Computed values

HISS run on Ta2PtCu3 (R-3m) finished: DOS near EF (about ±0.2 eV) = 0.547 states/eV per atom
TM run on cubic W3Rh (Pm-3n, #223) finished: DOS near EF (about ±0.2 eV) = 1.117 states/eV per atom